| crystal | space group | case | functional | cleaving energy [J/m^2] |
|---|---|---|---|---|
| GaSF | R3m, No. 160 | 2D slab, 4 layers thick | r²SCAN+D3(BJ) | 1.10 |